Calculated properties

HSE06 on r2SCAN+rVV10 geometries predicts that a vacuum-separated Hf0.5Zr0.5O2 (101) slab containing 8 cation planes and constructed from the non-centrosymmetric orthorhombic structure (space group Pca2_1) (polarization along c, alternating Hf/Zr cation planes, biaxially strained by -3%, bare surfaces) (remark: not checked against measurements) has a bulk energy difference ΔE (equally strained parent crystal minus unstrained monoclinic P21/c) of 144.8 meV per cation.